DFT results

1. SrCa₂ [P4/nmm]: DFT (r2SCAN) Re(ε) at 633 nm -8.3, optical dielectric constant (imaginary part, 633 nm) 5.0
2. La₂WC₂ [P4₂/mnm]: DFT (r2SCAN) unscreened plasma energy of the conduction electrons 2.59 eV, smallest principal value of unscreened ħω_p 1.18 eV, lowest plasmon energy 14.29 eV, solar-weighted absorptance of an optically thick sample 47 %, T_vis of a 10 nm film 26 %, hyperbolic bandwidth 0.00 eV
3. CaRh₄In₆ [I-42m]: DFT (r2SCAN) average imaginary part of the interband relative permittivity (800–2500 nm) 41
4. tin(IV) iodide [P-43m]: r2SCAN+rVV10 ΔHf -0.37 eV atom⁻¹; vs experiment: SnI4 (Pa-3): formation enthalpy -215.3 kJ/mol
5. Ti₂CrIr₂PdAl₂ [P-4m2]: DFT (r2SCAN) (remark: metallic, and in good metals electrons carry most of the heat) Pugh's ratio B/G 2.41, vl 5.49 km/s, transverse elastic wave velocity vt 2.84 km/s, average speed of sound 3.18 km/s, Debye temperature 391 K, κL,min 1.1 W/(m K)
6. Tl₂CeGeSe₄ [P2/m]: r2SCAN+rVV10 6s orbital population per Tl atom (occupied states) 1.9, mean energy of the filled thallium 6s states measured from the valence band edge -4.61 eV, 6p orbital population per Tl atom (occupied states) 1.0, 5d orbital population per Ce atom (occupied states) 2.1, 4f orbital population per Ce atom (occupied states) 1.0, mean energy of the filled cerium 4f states measured from the valence band edge -1.14 eV
7. MgNiRh₄Al₂ [P4/mmm]: DFT (r2SCAN) spontaneous magnetization 0.25 T, spin polarization at the Fermi level -10 %
8. La2YCu9 [R-3m]: DFT (r2SCAN) principal component of the electric field gradient at the lanthanum site -8.01 ×10²¹ V/m², ηQ(La) 0.00, unsigned quadrupole coupling constant (QCC) of La 39.9 MHz, highest-frequency La NQR line 8.55 MHz, principal component of the electric field gradient at the yttrium site 7.83 ×10²¹ V/m², ηQ(Y) 0.00
9. Zr₃NbRu₄ [Pmmm]: DFT (r2SCAN) imaginary dielectric function ε2 (interband only) at 0.5 eV 73, imaginary dielectric function ε2 (interband only) at 0.75 eV 44, imaginary dielectric function ε2 (interband only) at 1 eV 30, imaginary dielectric function ε2 (interband only) at 1.25 eV 27, imaginary dielectric function ε2 (interband only) at 1.5 eV 24, imaginary dielectric function ε2 (interband only) at 2 eV 25
10. Cs₃MnCl₅ [I4/mcm]: r2SCAN+U+rVV10 logarithmic volume derivative of the magnetic moment 0.00, modulus of hydrostatic compression 15.9 GPa
11. Np₂PH₂Te [P-3m1]: hybrid DFT (HSE06) calculated minimum direct energy gap 0.54 eV
12. NbPd₁₄In [P4/mmm]: DFT (r2SCAN) R at λ = 450 nm 63 %, R at λ = 550 nm 68 %, R at λ = 633 nm 69 %, R at λ = 650 nm 70 %
13. LiCaAl3N4 [I41/a]: DFT (r2SCAN) convex hull distance ΔE_hull 11 meV per atom, atomization energy per atom 5.13 eV atom⁻¹, density 3.07 g/cm³
14. LiTiCoSn [F-43m]: r2SCAN shifted to the HSE06 gap absorption coefficient at 589 nm from direct transitions 98 per μm, ideal solar cell efficiency for a 0.5 μm thick absorber with direct absorption only 16.1 %
15. ZrIn2Al [P4/mmm]: DFT (r2SCAN) imaginary dielectric function ε2 (interband only) at 0.5 eV 42, imaginary dielectric function ε2 (interband only) at 0.75 eV 38, imaginary dielectric function ε2 (interband only) at 1 eV 42, imaginary dielectric function ε2 (interband only) at 1.25 eV 26, imaginary dielectric function ε2 (interband only) at 1.5 eV 20, imaginary dielectric function ε2 (interband only) at 2 eV 20
16. scandium(III) sulfide [Fddd]: DFT (r2SCAN) 3d orbital population per Sc atom (occupied states) 1.6, 3p orbital population per S atom (occupied states) 4.8, mean energy of the filled sulfur 3p states measured from the valence band edge -2.20 eV